DFT results

r2SCAN+rVV10 gives the etch step (*O)Si(OH)3 + H3PO4(g) → *OH + Si(OH)3(OPO(OH)2)(g) (H3PO4 breaking the last Si-O back bond; once the site has reacted with 2 H2O) on amorphous SiO2 with 4.1 OH per nm² (at the Si that starts bonded to O at 1.61, O at 1.61, O at 1.63 and O at 1.65 Å, whose 1.63 Å bond breaks, 1.45 nm² cell) (remark: not checked against measurements; one patch of a glass that a learned potential made; one site of one small amorphous model; the surface is metastable, as it has a lower form) a binding energy of the reactant to the surface (negative if bound) of -1.69 eV, a relative energy of the separated products (separated reactants = 0) of 0.38 eV, a relative energy of the adsorbed product state (separated reactants = 0) of -0.82 eV and a desorption energy E<sub>des</sub> of the volatile product of 1.20 eV. PBEsol predicts that the Al adatom on the Al/Ru-terminated (103) surface of Os<sub>2</sub>Al<sub>3</sub>-type Ru<sub>2</sub>Al<sub>3</sub> (unreconstructed, termination with the lowest surface energy) (remark: not checked against measurements; uses lower magnetic states in which it wasn't relaxed) has an effective formation energy E<sub>f</sub>,eff at T = 300 °C, referenced to the stoichiometric bulk of 0.32 eV. r2SCAN+rVV10 predicts that Ni on Al(111) in pseudomorphic registry (remark: this method missed its lab check on wetting) has an energy change per atom on transferring metal from its unstrained bulk to monolayer 1 (negative when it wets) of 0.25 eV, a formation energy per atom of monolayer 2 relative to the unstrained bulk metal of 0.46 eV, a formation energy per atom of monolayer 3 relative to the unstrained bulk metal of 0.39 eV, a Δγ = (E<sub>ML</sub>/sub − E<sub>sub</sub> − N E<sub>bulk</sub>)/A of 0.59 J/m^2, an energy released per atom on forming the first monolayer from free gas-phase atoms (positive if exothermic) of 4.59 eV and a burial energy per atom of the first monolayer, below the substrate's top layer of -0.94 eV. HSE06 gives Ag<sub>i</sub> migration in β-trisilicon tetranitride (P6<sub>3</sub>/m, no. 176) (path: the lowest for long-range travel along one line, charge +1) (remark: not checked against measurements) a lowest eigenvalue of the saddle-point elastic dipole tensor relative to the orientation-averaged ground state (positive for lattice expansion) of -0.3 eV, a ΔP<sub>2</sub> (ΔP<sub>1</sub> ≤ ΔP<sub>2</sub> ≤ ΔP<sub>3</sub>), principal values of the saddle-point elastic dipole minus the orientation-averaged ground-state dipole, positive = expansive of 0.3 eV and a largest principal value of the saddle-point elastic dipole tensor relative to the orientationally averaged ground-state dipole tensor (positive for lattice expansion) of 0.3 eV. rev-vdW-DF2 predicts that SiI<sub>3</sub>CH<sub>2</sub>CHCH<sub>2</sub>* → CH<sub>2</sub>CHCH<sub>2</sub>* + SiI<sub>3</sub>* on Si-terminated CoSi<sub>2</sub>(111) has a d(C–Si) at the transition state for the bond being cleaved of 2.48 Å, a ν‡ (magnitude of the imaginary frequency, fixed slab) of 274 1/cm, a net QTAIM charge on the adsorbate in the transition state of -0.88 e and a change in forward activation energy on including zero-point energy of -0.04 eV. r2SCAN predicts that the complex formed by a Ga vacancy defect and Y substituting for Ga in gallium(III) arsenide (most stable configuration on the diffusion path) (remark: this method missed its lab check) has a lowest principal value of the elastic dipole tensor for q = -3, E<sub>F</sub> = E<sub>VBM</sub> (positive = expansive) of -4.7 eV, an intermediate principal component of the defect elastic dipole in charge state -3, Fermi energy at the valence-band maximum, positive for a defect that expands the host of 3.4 eV and a largest principal elastic dipole component, q = -3, Fermi level referenced to and set at the VBM (positive sign for lattice dilation) of 4.2 eV. rev-vdW-DF2 gives CCHC(C)CHCCHC adsorbed on the Ru(10-11) surface a minimum adsorbate–surface C–Ru distance of 2.01 Å and a maximum C-C bond length within the adsorbate of 1.49 Å. r2SCAN+rVV10 predicts that layered hexagonal (held flat) Ga0.75Sc0.25N with Lu on 2.08% of the cation sites (stress-free, one quasi-random Ga35Sc12LuN48 cell) has an effective coordination of N atoms of 4.1 and an average bond length l<sub>av</sub> of N of 2.022 Å. PBEsol gives Nb on Pt(110) in pseudomorphic registry (remark: the same calculation in r2SCAN+rVV10 missed its lab check on wetting) an energy change per atom on transferring metal from its unstrained bulk to monolayer 1 (negative when it wets) of -0.90 eV, a formation energy per atom of monolayer 2 relative to the unstrained bulk metal of 0.26 eV, a formation energy per atom of monolayer 3 relative to the unstrained bulk metal of 0.08 eV, a Δγ = (E<sub>ML</sub>/sub − E<sub>sub</sub> − N E<sub>bulk</sub>)/A of -1.33 J/m^2 and a burial energy per atom of the first monolayer, below the substrate's top layer of -1.12 eV. HISS predicts that a vacancy of O next to a vacancy of Zn in InGaZnO4 (P2/m) (with its cations ordered, on the O site with 2 Ga + 2 Zn neighbours at a mean 1.99 Å, net spin 0 μB at charge +2 and 1 μB at charge +1, in a metastable form at charge +2) (remark: may be a broken-symmetry spin state; one charge is never the lowest (negative U); such barriers missed their lab check, and real ones can be far lower) has an E<sub>b</sub> (Marcus), electron capture, q = +2 of 0.57 eV and a Marcus barrier for hole capture in charge state +1 of 0.05 eV. RPBE//r2SCAN+rVV10 gives the etch step F2(g) → F (on a further H) + F (on a further Si), with the surface's Si-H parted, which frees HF (the first reaction of F2 near the Si-Si back bond of (*Si)SiF3; once the site has reacted with 2 HF) on H-terminated Si(111) with one H per top-layer Si atom (simulation cell with a 1.15 nm² cross-section parallel to the surface) (remark: not checked against measurements) a reaction energy referenced to the separated reactants of -6.30 eV. ωB97M-V/SMD//B3LYP-D4 gives Si(NHSiH<sub>3</sub>)<sub>3</sub>-NH<sub>2</sub> (silicon nitride cluster model) + H2O at the first intermediate of H<sub>3</sub>PO<sub>4</sub>-assisted Si-N cleavage in aqueous solution (3 further explicit waters, etchant at 1 mol/L, associative path; at this point: adduct) a Wiberg bond order between the central Si and the leaving N of 0.40, a charge of the central Si in Knizia's intrinsic atomic orbital scheme of 1.70 e, a leaving N atom charge (IAO) of -0.76 e and a Wiberg index of the Si–O bond just formed of 0.46. r2SCAN predicts that an In atom (bonded to 6 O; 3.74 Å from the defect) at interstitial H (charge +1; as a hydroxyl; nearest metals Ga at 2.3 Å, Ga at 2.4 Å, Ga at 2.5 Å, Ga at 2.8 Å and Ga at 3.4 Å) in amorphous indium gallium oxide with an atomic In:Ga ratio of 1:5 (remark: not checked against measurements; a learned potential made the glass; includes a lasting rearrangement of the glass; without the cell's charged background, about 0.2 eV higher per unit of positive charge; with the core hole its sign may differ) has an In 1s binding energy shift without final-state effects, relative to the In average in the defect-free film of -0.27 eV and an initial-state contribution to the In 1s binding energy shift, referenced to the same atom with no defect present of 0.04 eV. r2SCAN + T-matrix and Boltzmann transport predicts that Li on C's site in 4H-SiC (P63mc) (4H polytype, quasi-cubic (k) C site, charge +3, Li relaxed off the site, like an interstitial beside a vacancy, no free-carrier scattering, 1e20 defects/cm³, averaged over directions) (remark: this method missed its lab check on dopants that give free carriers; the defect's scattering is probably a little low) has a phonon thermal conductivity k<sub>ph</sub> at room temperature for a Casimir length of 20 nm of 23.2 W/(m K), a phonon thermal conductivity k<sub>ph</sub> at room temperature for a Casimir length of 100 nm of 46.1 W/(m K) and a phonon thermal conductivity k<sub>ph</sub> at room temperature for a Casimir length of 1000 nm of 76.7 W/(m K). HSE06 on r2SCAN+rVV10 geometries gives 2D SnTe (monolayer, SnS prototype) (+4% uniaxial armchair strain, no in-plane Poisson relaxation, optimization started from the polar phase) (remark: not checked against measurements) a 2D polarisation P<sub>∥</sub> parallel to the layer of 294 pC/m and an effective charge per metal atom averaged over the polar displacement of 5.7 e. HSE06 on r2SCAN geometries predicts that an In atom (neighbours O at 2.06, 2.11, 2.18, 2.26, 2.31 and 2.57 Å; nearest metal In at 3.08 Å; 4.98 Å from the defect) at an O vacancy (charge +1; the missing O was bonded to 1 In and 2 Ga; nearest metals Ga at 1.7 Å, Ga at 2.2 Å, In at 2.2 Å, In at 3.2 Å and Ga at 3.2 Å) in amorphous indium gallium oxide with an atomic In:Ga ratio of 3:1 (remark: not checked against measurements; a learned potential made the glass; this method's Ga and In couplings were 30 to 70% too small in two measured radicals; the isotropic part lacks core polarization; this form is never the stable one in HSE06) has an A<sub>iso</sub>(¹¹⁵In) of 100 MHz, a weakest principal hyperfine coupling to the indium-115 nucleus of 98.0 MHz, a middle eigenvalue of the In-115 hyperfine matrix (ordered by magnitude) of 98.0 MHz and a ¹¹⁵In hyperfine coupling tensor principal component (largest in magnitude) of 104 MHz.